LuNi4Al (F-43m) | HSE | lowest optical phonon at the zone centre (negative if imaginary) 96.56 cm⁻¹
Cd₃HgZn₂Te₆ (Cm, No. 8), under biaxial strain of +3% in the (100) plane | Stillinger-Weber (force field) | lowest optical phonon at the zone centre (negative if imaginary) 43.82 cm⁻¹
LaHBrI (R3m, No. 160), at 2 GPa | rVV10 | lowest optical phonon at the zone centre (negative if imaginary) 85.22 cm⁻¹
Sc₂AuCuGe₂ (P3m1, No. 156) | GGA-PBEsol | lowest optical phonon at the zone centre (negative if imaginary) 97.24 cm⁻¹
SiO2 (Cc), +1.6% biaxial strain in the (010) plane | r²SCAN | lowest optical phonon at the zone centre (negative if imaginary) 35.37 cm⁻¹ | mean electronic relative permittivity 2.107 | long-wavelength refractive index (mean over directions) 1.452; vs experiment: unstrained SiO2 (phase not stated): electronic permittivity 2.3 (square of refractive index); unstrained SiO2 (tridymite, Cc): refractive index 1.47 (at 589 nm, average over directions)
RhIn₂ (Fm3̄m, No. 225), cell parameters taken from AuIn₂ | r²SCAN | lowest optical phonon at the zone centre (negative if imaginary) 111.2 cm⁻¹ | electron-phonon coupling constant λ 0.455 | electrons' mean free path at 300 K 8.854 nm
Ba4CaTe5 (I4/mmm), +1.6% biaxial strain in the (110) plane | PBE0 | lowest optical phonon at the zone centre (negative if imaginary) 22.30 cm⁻¹
Ag₃Cd (Pm3̄m, No. 221), cell parameters taken from Ag₃In | PBEsol+SOC | lowest optical phonon at the zone centre (negative if imaginary) 101.5 cm⁻¹
SrPdAs (P63/mmc) | PET-OMAD-S (machine-learned potential) | lowest optical phonon at the zone centre (negative if imaginary) 61.26 cm⁻¹
C3Si4Ge7 (R3m) | PET-MAD-S 1.6 (machine-learned potential) | lowest optical phonon at the zone centre (negative if imaginary) 45.24 cm⁻¹
LiAl₂ (Fm3̄m, No. 225) | PET-OMat-S (machine-learned potential) | lowest optical phonon at the zone centre (negative if imaginary) 176.2 cm⁻¹
magnesium hexafluorotitanate (C2/m, No. 12) | r²SCAN | lowest optical phonon at the zone centre (negative if imaginary) -34.20 cm⁻¹ | mean electronic relative permittivity 2.138 | long-wavelength refractive index (mean over directions) 1.462
CdSc₂InN (P4/mmm, No. 123) | MACE-MPA-0 (machine-learned potential) | lowest optical phonon at the zone centre (negative if imaginary) 81.77 cm⁻¹
BSiPN₄ (R3, No. 146), (101̄0)-plane biaxial strain: +4.5%, cell clamped out of plane | r2SCAN+D4 | lowest optical phonon at the zone centre (negative if imaginary) 258.2 cm⁻¹ | mean electronic relative permittivity 3.654 | long-wavelength refractive index (mean over directions) 1.911
Fe₈Ga (I4/mmm, No. 139) | GGA-PBEsol | lowest optical phonon at the zone centre (negative if imaginary) 112.1 cm⁻¹
RhSi2 (Fm-3m) | HISS | lowest optical phonon at the zone centre (negative if imaginary) 295.2 cm⁻¹
CaCd₂Zn₂Te₅ (R3m, No. 160), [0001] axis strained uniaxially by +1.5% | GGA-PBEsol | lowest optical phonon at the zone centre (negative if imaginary) 10.72 cm⁻¹
AsSeCl (P3m1) | r2SCAN+D3(BJ) | lowest optical phonon at the zone centre (negative if imaginary) 92.09 cm⁻¹
CsCa₂TaO₅ (Immm, No. 71) | MACE-MPA-0 (machine-learned potential) | lowest optical phonon at the zone centre (negative if imaginary) 86.17 cm⁻¹
NaMgAsO₄ (I4̄, No. 82), at 20 GPa | r2SCAN+D3(BJ)-ATM | lowest optical phonon at the zone centre (negative if imaginary) 211.6 cm⁻¹ | mean electronic relative permittivity 2.726 | long-wavelength refractive index (mean over directions) 1.651 | birefringence (extraordinary less ordinary index) -0.067
Ga₄C₃ (R3̄m, No. 166), cell parameters taken from Al₄C₃ | r²SCAN | lowest optical phonon at the zone centre (negative if imaginary) 96.60 cm⁻¹
MoPt₄ (I4/m, No. 87), under biaxial strain of +1% in the (001) plane | GGA-PBEsol | lowest optical phonon at the zone centre (negative if imaginary) 114.8 cm⁻¹
ScAgCd₂ (Fm3̄m, No. 225), cell parameters taken from ScAgZn₂ | SevenNet-l3i5 (machine-learned potential) | lowest optical phonon at the zone centre (negative if imaginary) 144.2 cm⁻¹
HfSnO₄ (I4₁/amd, No. 141) | r²SCAN | lowest optical phonon at the zone centre (negative if imaginary) 68.20 cm⁻¹